DFT results

Q: What does rev-vdW-DF2 give for TaSi₂CGe₂ (Imm2) (remark: doubtful: it includes the strain energy of another functional's geometry)?
A: The heat of formation is 0.3 eV/atom.

Q: What does r2SCAN+rVV10 give for NiTlF₆ (R3̄)?
A: The heat of formation is -2.0 eV/atom.